Computed values

With DFT (PBEsol), we obtain for Sb substituting for Sn in Ba2Ga3Sn (Pmm2) (1 in 4) an electronic DOS in a window of about ±0.4 eV centered on the Fermi energy of 0.499 states/eV per atom. Calculations on vanadium-site Cr (Cr<sub>V</sub>) (8-fold site) in V<sub>5</sub>BGe<sub>3</sub> (P6<sub>3</sub>/mcm) (site fraction 1/20) with hybrid DFT (HSE06) yield a substitution energy of 1.96 eV. Calculations on Sc<sub>2</sub>CoAl<sub>4</sub>Ge<sub>2</sub>(100) surface (I4/mmm) (6.0 Å thick layer) with hybrid DFT (HSE06) yield a calculated E<sub>g</sub> of 0.00 eV. Calculations on a neutral He interstitial (He<sub>i</sub>) in RuAgO<sub>4</sub> (C2/c) (periodic cell with 24 atoms) with hybrid DFT (HSE06) yield an electronic DOS in a window of about ±0.4 eV centered on the Fermi energy of 0.254 states/eV per atom. Calculations on LaPdSn<sub>2</sub>(100) surface (Cmcm) (11.2 Å thick layer) with r2SCAN+SOC yield an electronic DOS in a window of about ±0.2 eV centered on the Fermi energy of 0.597 states/eV per atom. Calculations on BaCdS<sub>2</sub>(001) surface (Pnma) (6.9 Å thick layer) with hybrid DFT (HSE06) (remark: doubtful: it includes the strain energy of another functional's geometry) yield a γ<sub>surf</sub> of 0.45 J/m². With PET-OMAD-S (machine-learned potential), we obtain for RuRh<sub>3</sub>(100) surface (I4/mmm) (3.8 Å thick layer) a γ<sub>surf</sub> of 2.60 J/m². Calculations on a neutral Ba vacancy (V<sub>Ba</sub>) (site 1 of 2) in Ba<sub>3</sub>NiSb<sub>2</sub>O<sub>9</sub> (P-3m1) (periodic cell with 30 atoms) with hybrid DFT (HSE06) yield a calculated largest E<sub>g</sub> near the Fermi energy of 1.403 eV, a calculated electronic gap between occupied and empty levels of 0.055 eV, a M<sub>tot</sub> per cell of 6 Bohr magnetons and a largest atomic spin magnetic moment of 1.834 Bohr magnetons. With hybrid DFT (HSE06), we obtain for the (001) surface of BaWN3 (C2/m) (12.4 Å film) an EA of 1.66 eV. With N12, we obtain for antiperovskite InCo<sub>3</sub>N a total magnetic moment per atom of 0.52 μB/atom. Calculations on Na2Cu2CrTe4 (C2/m) with DFT (LDA) yield an electronic DOS in a window of about ±0.2 eV centered on the Fermi energy of 0.342 states/eV per atom, a spin polarisation in the vicinity of the Fermi level of 16.66 % and a largest atomic spin magnetic moment of 3.284 Bohr magnetons. Calculations on Li<sub>3</sub>RhH<sub>4</sub> (Cmcm) with B3LYP yield a calculated largest E<sub>g</sub> near the Fermi energy of 1.599 eV and a calculated electronic gap between occupied and empty levels of 1.599 eV. With DFT (PBEsol), we obtain for Sn-site Pb (Pb<sub>Sn</sub>) in Ba<sub>4</sub>CaAl<sub>5</sub>Sn (P-6m2) (site fraction 1/4) (remark: doubtful) an electronic DOS in a window of about ±0.4 eV centered on the Fermi energy of 0.390 states/eV per atom. Calculations on Cd-site Be (Be<sub>Cd</sub>) in CdGeP<sub>2</sub> chalcopyrite (site fraction 1/8) with DFT (r2SCAN) yield a length of lattice vector a of 5.683 Å, a c of 10.82 Å, a mean distance between the dopant and its 4 nearest neighbours of 2.303 Å and a volumetric strain based on volume per atom of -2.762 %. With GAM, we obtain for Cd substituting for Mg in MgCN2 (R-3m) (1 in 8) a substitution energy of 2.39 eV. Calculations on LaTiGe<sub>3</sub> (P6<sub>3</sub>/mmc) with LAK yield an electronic DOS in a window of about ±0.4 eV centered on the Fermi energy of 0.280 states/eV per atom.